Crystal	Symmetry	Case	Method	Surface energy σ [J/m^2]
rhombohedral BaTa2O3(PO4)2	R-3m	(0001)-oriented surface, terminated by a half-occupied layer of Ba over O	r2SCAN	0.6
Ti3P-type Ta3Ge	-	(001)-oriented surface, terminated by Ta (out of TaGe) over Ge (out of TaGe) and Ta	r2SCAN	2.6
ScAs3S6	P21/m	(001) surface, ending in S (out of AsS2) over AsS (out of AsS2) and As	r2SCAN+rVV10	0.2
monoclinic Mg-Ag-Zn compound Mg8AgZn2	C2/m	(51-1)-oriented surface, terminated by Zn over 2 Mg	r2SCAN	0.8